Task: estimate the r2SCAN meta-GGA result for the (20-21) surface of LiBa3Os2O9 in P63/mmc.
Answer: surface energy σ 0.8 J/m2

Task: estimate the r2SCAN+rVV10 result for the antiperovskite La₃InO (221) surface.
Answer: surface energy σ 1.2 J/m2

Task: estimate the r2SCAN+rVV10 result for the (001) surface of Ra2CoO3 in Immm (no spin).
Answer: surface energy σ 0.5 J/m2

Task: estimate the r2SCAN meta-GGA result for the Ca₃Fe₂Zr₂SiO₁₂ (110) surface in I4₁/acd.
Answer: surface energy σ 1.7 J/m2

Q: What does r2SCAN meta-GGA give for the La₂PtSi₂ (001) surface in C2/m?
A: The surface energy σ is 0.9 J/m2.

Q: What does r2SCAN meta-GGA give for the CdAl₄Sb₄S (112̄3) surface in R3m (remark: may be polar)?
A: The surface energy σ is 0.7 J/m2.

Q: What does r2SCAN+rVV10 give for the B20 MnSi (110) surface in P2₁3?
A: The surface energy σ is 2.1 J/m2.

Q: What does r2SCAN meta-GGA give for the Zr₂Co₁₂P₇ (202̄1) surface in P6̄?
A: The surface energy σ is 2.1 J/m2.